First-principles data

According to LDA, In4NPSbAs (No. 82) has an E_form of -0.11 eV atom⁻¹.
According to LDA, In6P2As3Sb (Pmm2) (remark: doubtful: it includes the strain energy of another functional's geometry) has an E_form of -0.18 eV atom⁻¹.
According to RPA@r2SCAN, Ir2RhNi (I-4m2) has an E_form of 0.00 eV atom⁻¹.
According to HSE06, NiAu3In2 (No. 164) has an E_form of -0.10 eV atom⁻¹.
According to PET-OMAD-S (machine-learned potential), Ga4N3P (No. 215) has an E_form of -0.36 eV atom⁻¹.
At the optPBE-vdW level, BaLaS2F (No. 129) shows an E_form of -2.86 eV atom⁻¹.
At the MS1 level, CuNiH3 (Pm-3m) shows an E_form of 0.25 eV atom⁻¹.
According to r2SCAN+SOC, ZrTa2Al4 (I4/mmm) has an E_form of -0.43 eV atom⁻¹.